According to rev-vdW-DF2, the SiH3 adsorbate on a C54-type TiSi2(111) slab with Si termination and 3.7 preadsorbed N(CH3)2 per nm² (1.36 nm² cell) (remark: this method missed its lab check on clean surfaces) has a formation energy (against SiH4(g) and H2(g)) of -0.15 eV and a change in adsorption energy from the clean surface (positive if weaker) of 0.25 eV.
At the r²SCAN+rVV10//rev-vdW-DF2 level, Ru(C6H6)(chd) adsorbed on Ru(10-15) precovered with 11.8 H per nm² (1.69 nm² cell, chd: 1,3-cyclohexadiene) (remark: the same calculation in rev-vdW-DF2 missed its lab check on clean surfaces) shows an adsorption energy (negative if bound) of -3.16 eV.
According to ωB97M-V/SMD//B3LYP-D4 with no outer waters, aqueous [MoF5(H2O)]⁻ (octahedral, triplet) has a HOMO energy of -8.499 eV, a LUMO energy (may be a diffuse state) of -0.298 eV, a continuum solvation energy of -303.6 kJ/mol and a dipole moment (about the center of mass) of 9.89 D.
At the PBEsol ΔSCF on r²SCAN+rVV10 geometries level, a C atom (in C6H15HfN2; bonded to 3 H and C; C-C 1.51 Å) of the adsorbed product of the step O-Hf(NEtMe)3* → O-Hf(NEtMe)(NMeCHMe)* + HNEtMe (earlier: Hf(NEtMe)4 binds at O-H and loses NEtMe as HNEtMe) on hydroxylated (-111) face of monoclinic-phase HfO2 bearing 2.3 terminal and 2.3 bridging OH groups per square nanometer (coverage 0.76 per nm²) (remark: not checked against measurements; the product may have lower forms) shows a core-level C 1s binding-energy shift (relative to C bonded to 3 H and C in gaseous Hf(NEtMe)4) of -0.54 eV.
According to r²SCAN molecular dynamics, the recoil ejection of CH3 from the surface of amorphous SiO2 with 2.1 OSiMe3 and 2.1 OH per nm² (kick along the outward normal to the group CH3 as a whole, which has 1 C-Si bond to the surface and whose C lies 0.92 Å below the highest atom, 1.45 nm² cell at 0 K, one trajectory after a recoil of 4.962 eV) (remark: a learned potential made the glass) has a force pulling the CH3 back (at 6.7 fs) of 2.94 eV/Å, a force pulling the CH3 back (at 14.48 fs) of 2.86 eV/Å, a force pulling the CH3 back (at 25.83 fs) of 2.16 eV/Å, a force pulling the CH3 back (at 40.74 fs) of 0.83 eV/Å and a force pulling the CH3 back (at 63.24 fs) of 0.38 eV/Å.
At the rev-vdW-DF2//r²SCAN+rVV10 level, the etch step (*N)2(*NH)Si(NH2) + HF(g) → (*N)2SiF(NH2)···*NH2 (HF adding across the Si-N back bond (to *NH), with a neighbouring group of the surface as the proton's relay) on a-Si3N4 (NH2 areal density = 4.3 nm⁻², NH areal density = 4.3 nm⁻²) (at the Si that starts bonded to N at 1.71, N at 1.71, N at 1.81 and N at 1.85 Å, 1.16 nm² cell) (remark: r2SCAN+rVV10 missed its lab check on barriers; a higher saddle may lie on the way; its edge-sharing tetrahedra may be unusually reactive; one patch of a glass that a learned potential made; one site of one small amorphous model; other bonds change too; the saddle covers only a later part of the step; the saddle covers only part of the step; the surface is metastable, as it has a lower form) shows a reverse barrier of 3.26 eV.
At the ωB97M-V//ωB97X-D3(BJ) level, the reaction of TaBr5 with HCOOH to form Ta(HCOO)Br4 and HBr in the gas phase (remark: this method missed its lab check on activation energies) shows an activation enthalpy at 298 K (from separated reactants, singlet path) of -9.6 kJ/mol.
According to optB88-vdW//rev-vdW-DF2, SiH2F2 adsorbed on Si-terminated PtSi(011) (axes b < a < c) (remark: the same calculation in rev-vdW-DF2 missed its lab check on binding energies) has a harmonic free energy of adsorption at 10 Pa (200 °C) of 0.78 eV, a harmonic free energy of adsorption at 10 Pa (300 °C) of 0.99 eV and a harmonic free energy of adsorption at 10 Pa (400 °C) of 1.20 eV.
According to ωB97X-D3(BJ), gaseous InMe2(SiMe3)⁻ (doublet, anion of: dimethyl(trimethylsilyl)indium) has a zero-point energy of 4.902 eV.
According to LAK + Landauer transport, the (11-22)[1-100] symmetric tilt grain boundary in AlB2-type TiB2 (remark: the same calculation in r2SCAN missed its lab check on pure metals' clean boundaries) has a specific resistance of 4.05 fΩ m², a mean electron reflection probability of 57.7 % and a Landauer conductance per area of 0.1425 ×10¹⁵ S/m².
At the harmonic transition-state theory on RPBE//rev-vdW-DF2 level, the splitting of adsorbed SiI into iodine and silicon adatoms on the CoSi(100) face with a mixed cobalt and silicon termination shows a log10 of the forward rate constant in s⁻¹ (200 °C) of 10.6, a log10 of the forward rate constant in s⁻¹ (300 °C) of 10.9, a log10 of the forward rate constant in s⁻¹ (400 °C) of 11.1 and a log10 of the backward rate constant in s⁻¹ (300 °C, per site at unit coverages) of 11.6.
At the scalar-relativistic r²SCAN level, an isolated pair of neutral Mg and P atoms (lowest electronic state found, relative to the separate atoms) (remark: not checked against measurements) shows an interaction energy (0.4 Å apart) of 873.6 eV, an interaction energy (0.45 Å apart) of 674.0 eV, an interaction energy (0.5 Å apart) of 521.3 eV, an interaction energy (0.6 Å apart) of 295.0 eV, an interaction energy (0.7 Å apart) of 173.3 eV and an interaction energy (0.8 Å apart) of 107.4 eV.
At the r2SCAN level, vacancy-compensated Sr-doped Pca2₁ HfO2, Sr on 3.12% of cation sites and vacancies on 1.56% of O sites ((111) film at -2% biaxial strain, one quasi-random Hf31SrO63 cell) (remark: not checked against measurements) shows a mean static permittivity (at fixed strain) of 20.7, a static permittivity normal to the film (at fixed strain) of 22.6, a mean optical permittivity of 4.67, a static permittivity along the long axis a (at fixed strain) of 18.5, a static permittivity along b (at fixed strain) of 21.6 and a static permittivity along the polar axis c (at fixed strain) of 22.0.
According to r²SCAN on PBEsol geometries, Ru on Ta's site at the 1/2⟨111⟩ edge dislocation in Ta [Im-3m] (Burgers vector 1/2⟨111⟩, line along ⟨112⟩, glide plane (110), one defect per 8.0 Å of line) (remark: this method missed its lab check) has a binding energy to the dislocation (positive if they attract) of 0.24 eV.
According to B2GP-PLYP-D3(BJ)//ωB97X-D3(BJ), the electron-attachment-induced fragmentation of vapor-phase IrH(PF3)2 into Ir(PF3)2⁻ and neutral H (remark: not checked against measurements) has a thermochemical threshold energy at 0 K of 0.16 eV.
At the LDA level, antipolar orthorhombic (Pbca) HfO2 with uncompensated vacancies on 6.25% of the O sites (stress-free, Hf32O60 cell) (remark: not checked against measurements) shows an energy relative to the polar Pca21 phase of -19.2 meV per formula unit.
At the PBE0-D3(BJ)//ωB97X-D3(BJ) level, the gas-phase dissociative electron attachment e⁻ + TeH(SMe) → Te(SMe)⁻ + H (remark: not checked against measurements) shows a thermochemical threshold energy at 0 K of 0.60 eV.
At the r²SCAN + a Boltzmann size-effect model level, α-Pt2Si ((110) top surface, current in that plane and perpendicular to [1-11], single crystal with fully diffuse surfaces) (remark: not checked against measurements; its bulk resistivity comes from a calculation that missed its lab check) shows a thin-film resistivity at 295 K (5 nm thick) of 19.7 μΩ cm, a thin-film resistivity at 295 K (10 nm thick) of 12.3 μΩ cm and a thin-film resistivity at 295 K (20 nm thick) of 8.21 μΩ cm.
At the LAK ΔSCF on r²SCAN geometries level, a Ga atom (with a share of the trapped electrons; neighbours O at 1.91, 1.98, 2.05 and 2.27 Å; nearest metal Ga at 2.56 Å; 1.57 Å from the defect) at an O vacancy (charge 0; the missing O was bonded to 2 Ga and 1 Zn; nearest metals Ga at 1.6 Å, Ga at 1.6 Å, Zn at 2.9 Å, Zn at 3.4 Å and Zn at 3.4 Å) in a-Ga-Zn-O (cation ratio Ga:Zn = 1:2) (remark: not checked against measurements; a learned potential made the glass; includes a lasting rearrangement of the glass) shows a core-level Ga 2p binding-energy shift (relative to its element's mean in the defect-free film) of 0.09 eV.
According to a mean-field microkinetic model on rev-vdW-DF2 (worse than guessing on published processes), thermal ALD of RuAl on Al-terminated RuAl(100) from Ru(chd)(CO)3, then Al(C2H5)3 (doses: 10 Pa for 2 s then 100 Pa for 10 s, with 5 s purges, chd: 1,3-cyclohexadiene) (remark: this model missed its lab check; growth from the precursor alone may be false; the model has no sink for the precursor's carbon, so any that stays limits growth; the cycles deposit an excess of the co-reactant's metal, with solid Al2O3 favoured; the co-reactant alone keeps depositing its own metal) has a net Al growth per cycle (300 °C) of 30 atoms/nm² and a net Ru growth per cycle (300 °C) of 0.00 atoms/nm².
At the r²SCAN + Boltzmann transport level, β-MgPd3 [Pm-3m] (remark: this method missed its lab check) shows an electron mean free path at 295 K, as ρλ over the phonon-limited resistivity of 9.90 nm and a current-weighted electron mean free path at 295 K of 14.5 nm.
At the r²SCAN+rVV10//rev-vdW-DF2 level, Al(EtCp) adsorbed on Al/Ir-terminated IrAl(110) (remark: the same calculation in rev-vdW-DF2 missed its lab check on binding energies) shows a harmonic free energy of adsorption at 10 Pa (200 °C) of -2.73 eV, a harmonic free energy of adsorption at 10 Pa (300 °C) of -2.45 eV and a harmonic free energy of adsorption at 10 Pa (400 °C) of -2.18 eV.
At the r²SCAN with a full core hole level, an O atom (neighbours Zn at 1.90 Å (which has 5 O), In at 2.01 Å (4 O), In at 2.03 Å (5 O)) in low-density a-InGaZnO4 (ρ = 4.75 g/cm³) (defect-free, quenched sample 2, 1 eV broadening, energy scale calibrated to ZnO's measured peak) (remark: such values missed their lab check; a learned potential made the glass) shows an onset of the O K-edge absorption (where the cross-section reaches 0.25 Mb) of 531.14 eV, a centroid of the O K-edge absorption (over 528 to 548 eV) of 538.33 eV, a peak energy of the O K-edge absorption (1st of 3 peaks) of 535.0 eV, a peak energy of the O K-edge absorption (2nd of 3 peaks) of 537.1 eV and a peak energy of the O K-edge absorption (3rd of 3 peaks) of 538.9 eV.
At the r²SCAN+rVV10 level, vacancy-compensated Nd-doped Pca2₁ ZrO2, Nd on 12.5% of cation sites and vacancies on 3.12% of O sites (stress-free, one quasi-random Zr28Nd4O62 cell, single domain, axis 1 the long one and 3 along the polarization as counted from fluorite) (remark: not checked against measurements; the polar phase is strongly distorted) shows an elastic constant C44 of 67 GPa, an elastic constant C55 of 60 GPa and an elastic constant C66 of 77 GPa.